Computed values

At the rVV10 level, GeI$_{3}$F (space group Pnma) (at p = 4.5 GPa) shows an electron effective mass of 0.48 m_e.
According to BEEF-vdW, Mg$_{2}$ScSbO$_{6}$ (space group R3) has an elastic Debye temperature of 650.7 K.
At the optPBE-vdW level, Cs$_{2}$LiMnCl$_{6}$ (space group Fm$\bar{3}$m) shows a volume of 26.3 Å³/atom.
According to LAK, Bi6O8S (space group R-3) has an electron effective mass of 0.49 m_e.